Within PBE, the (100) surface of InAgTe2 in P-421m (3.7 Å film) is found to have an average nearest-neighbour interatomic distance of 2.734 angstrom, a slab thickness between the outermost nuclei of 2.833 angstrom and a minimum nearest-neighbour distance of 2.647 angstrom.
Within LDA, the (010) surface of HfSiO4 in Cmmm (9.7 Å film) is found to have an average nearest-neighbour interatomic distance of 1.840 angstrom, a slab thickness between the outermost nuclei of 8.810 angstrom and a minimum nearest-neighbour distance of 1.720 angstrom.
Within PBE, the (11-20) facet of rhombohedral Ga2SbBi in R3m, rhombohedral (thickness t = 8.9 Å) is found to have an average nearest-neighbour interatomic distance of 2.710 angstrom, a slab thickness between the outermost nuclei of 7.531 angstrom and a minimum nearest-neighbour distance of 2.682 angstrom.
The (001) facet of cubic Ag in Fm-3m, cubic (thickness t = 6.1 Å) was studied in PBEsol, where its average nearest-neighbour interatomic distance equals 2.839 angstrom, its slab thickness between the outermost nuclei equals 3.980 angstrom and its minimum nearest-neighbour distance equals 2.839 angstrom.
Within PBEsol, a (110) film of Fe3Ga (about 8 Å thick, with Ru for the outermost Fe) is found to have an average nearest-neighbour interatomic distance of 2.490 angstrom, a thickness between the outermost atoms of 7.349 angstrom and a substituent–host NN distance in the slab of 2.500 angstrom.
The (11-20) facet of hexagonal HfZrN2 in P-6m2, hexagonal (thickness t = 4.7 Å) was studied in PBEsol, where its average nearest-neighbour interatomic distance equals 2.100 angstrom, its slab thickness between the outermost nuclei equals 3.034 angstrom and its minimum nearest-neighbour distance equals 2.044 angstrom.
The (100) facet of orthorhombic TiCrO4 in Cmmm, orthorhombic (thickness t = 9.6 Å) was studied in PBEsol, where its average nearest-neighbour interatomic distance equals 1.847 angstrom, its slab thickness between the outermost nuclei equals 8.801 angstrom and its minimum nearest-neighbour distance equals 1.793 angstrom.
The (11-20) surface of Al4As3Sb in R3m (6.2 Å film) was studied in PBE, where its average nearest-neighbour interatomic distance equals 2.495 angstrom, its slab thickness between the outermost nuclei equals 5.015 angstrom and its minimum nearest-neighbour distance equals 2.448 angstrom.
A two-dimensional crystal of monoclinic SbBr3 in C2/m, monoclinic (4L) was studied in PBE+D3(BJ), where its average nearest-neighbour interatomic distance equals 2.825 angstrom, its thickness between the outermost atoms equals 22.57 angstrom and its mean interlayer spacing ⟨d⟩ equals 6.420 angstrom.
Within r2SCAN, the (11-20) surface of NaYS2 in R-3m (5.9 Å film) is found to have an average nearest-neighbour interatomic distance of 2.682 angstrom, a slab thickness between the outermost nuclei of 4.006 angstrom and a minimum nearest-neighbour distance of 2.600 angstrom.
Within PBEsol, the (100) surface of AgP2 in P21/c (11.3 Å film) is found to have an average nearest-neighbour interatomic distance of 2.272 angstrom, a slab thickness between the outermost nuclei of 9.075 angstrom and a minimum nearest-neighbour distance of 2.191 angstrom.
The (10-10) facet of hexagonal AgZn2 in P63/mmc, hexagonal (thickness t = 4.4 Å) was studied in r2SCAN, where its average nearest-neighbour interatomic distance equals 2.606 angstrom, its slab thickness between the outermost nuclei equals 3.126 angstrom and its minimum nearest-neighbour distance equals 2.443 angstrom.
Within PBEsol, a (10-10)-oriented film of TaN (approx. thickness 8 Å, Hf instead of the outermost Ta) is found to have an average nearest-neighbour interatomic distance of 2.158 angstrom, a thickness between the outermost atoms of 6.540 angstrom and a substituent–host NN distance in the slab of 2.150 angstrom.
Within rVV10, a two-dimensional crystal of monoclinic VCr2Se2Te4 in C2/m, monoclinic (1 ML) is found to have an average nearest-neighbour interatomic distance of 2.595 angstrom, a thickness between the outermost atoms of 3.628 angstrom, a length of lattice vector a of 3.611 angstrom and a b-axis lattice constant of 18.79 angstrom.
The (010) facet of orthorhombic ScInN2 in Pmmn, orthorhombic (thickness t = 9.2 Å) was studied in r2SCAN, where its average nearest-neighbour interatomic distance equals 2.248 angstrom, its slab thickness between the outermost nuclei equals 6.941 angstrom and its minimum nearest-neighbour distance equals 2.178 angstrom.
Within r2SCAN, the (110) surface of LaIrP in I41md (5.8 Å film) is found to have an average nearest-neighbour interatomic distance of 2.511 angstrom, a slab thickness between the outermost nuclei of 4.236 angstrom and a minimum nearest-neighbour distance of 2.273 angstrom.
A sheet of TiTe2 in R3m (2 layers) was studied in rev-vdW-DF2, where its average nearest-neighbour interatomic distance equals 2.792 angstrom, its thickness between the outermost atoms equals 10.42 angstrom and its mean interlayer spacing ⟨d⟩ equals 6.848 angstrom.
A sheet of WMoTe4 in Cm (3 layers) was studied in PBE+D3(BJ), where its average nearest-neighbour interatomic distance equals 2.714 angstrom, its thickness between the outermost atoms equals 17.37 angstrom and its mean interlayer spacing ⟨d⟩ equals 6.869 angstrom.
A two-dimensional crystal of hexagonal MoTe2 (2L) was studied in rev-vdW-DF2, where its average nearest-neighbour interatomic distance equals 2.737 angstrom, its thickness between the outermost atoms equals 10.70 angstrom and its mean interlayer spacing ⟨d⟩ equals 7.066 angstrom.
Within PBEsol, the (11-20) facet of rhombohedral CuZnSe2 in R3m, rhombohedral (thickness t = 5.8 Å) is found to have an average nearest-neighbour interatomic distance of 2.340 angstrom, a slab thickness between the outermost nuclei of 4.402 angstrom and a minimum nearest-neighbour distance of 2.303 angstrom.
A (010)-oriented film of FeSb2 (approx. thickness 13 Å, As instead of the outermost Sb) was studied in PBE, where its average nearest-neighbour interatomic distance equals 2.469 angstrom, its thickness between the outermost atoms equals 10.91 angstrom and its substituent–host NN distance in the slab equals 2.307 angstrom.
Within r2SCAN, the (110) surface of ZnO in F-43m (6.4 Å film) is found to have an average nearest-neighbour interatomic distance of 1.904 angstrom, a slab thickness between the outermost nuclei of 4.855 angstrom and a minimum nearest-neighbour distance of 1.859 angstrom.
A (001)-oriented film of NiSi (approx. thickness 8 Å, Al instead of the outermost Si) was studied in PBE, where its average nearest-neighbour interatomic distance equals 2.286 angstrom, its thickness between the outermost atoms equals 7.249 angstrom and its substituent–host NN distance in the slab equals 2.338 angstrom.
Within PBEsol, a (0001) film of Al3Ni2 (about 10 Å thick, with Pt for the outermost Al) is found to have an average nearest-neighbour interatomic distance of 2.359 angstrom, a thickness between the outermost atoms of 8.355 angstrom and a substituent–host NN distance in the slab of 2.475 angstrom.
A two-dimensional crystal of rhombohedral BiSbI6 in R3, rhombohedral (3L) was studied in PBE+D3(BJ), where its average nearest-neighbour interatomic distance equals 3.043 angstrom, its thickness between the outermost atoms equals 17.34 angstrom and its mean interlayer spacing ⟨d⟩ equals 6.869 angstrom.
Within PBE, the (100) facet of tetragonal LaPt2Si2 in P4/nmm, tetragonal (thickness t = 6.5 Å) is found to have an average nearest-neighbour interatomic distance of 2.582 angstrom, a slab thickness between the outermost nuclei of 4.472 angstrom and a minimum nearest-neighbour distance of 2.397 angstrom.
The (11-20) surface of LiGaSe2 in R3m (16.2 Å film) was studied in PBE, where its average nearest-neighbour interatomic distance equals 2.396 angstrom, its slab thickness between the outermost nuclei equals 15.43 angstrom and its minimum nearest-neighbour distance equals 2.285 angstrom.
Within PBEsol, the (111) surface of AuSn2 in Fm-3m (15.4 Å film) is found to have an average nearest-neighbour interatomic distance of 2.866 angstrom, a slab thickness between the outermost nuclei of 13.33 angstrom and a minimum nearest-neighbour distance of 2.844 angstrom.
The (001) facet of monoclinic PtPdTe4 in P21/c, monoclinic (thickness t = 9.8 Å) was studied in PBEsol, where its average nearest-neighbour interatomic distance equals 2.684 angstrom, its slab thickness between the outermost nuclei equals 8.366 angstrom and its minimum nearest-neighbour distance equals 2.655 angstrom.
The (110) surface of Li4SrN2 in I41/amd (6.7 Å film) was studied in PBEsol, where its average nearest-neighbour interatomic distance equals 1.975 angstrom, its slab thickness between the outermost nuclei equals 5.589 angstrom and its minimum nearest-neighbour distance equals 1.819 angstrom.
The (110) facet of chalcopyrite GaAlP2 (thickness t = 9.6 Å) was studied in PBEsol, where its average nearest-neighbour interatomic distance equals 2.339 angstrom, its slab thickness between the outermost nuclei equals 8.120 angstrom and its minimum nearest-neighbour distance equals 2.314 angstrom.
Within PBEsol, the (110) facet of zinc-blende CdTe in F-43m, cubic (thickness t = 13.8 Å) is found to have an average nearest-neighbour interatomic distance of 2.779 angstrom, a slab thickness between the outermost nuclei of 11.96 angstrom and a minimum nearest-neighbour distance of 2.762 angstrom.